formula	symmetry	case	method	formation enthalpy [eV]
Ta6CrAlC4	P-6m2, hexagonal	neutral Cr vacancy, 48-atom simulation cell, with respect to the elemental phases	r2SCAN meta-GGA	0.28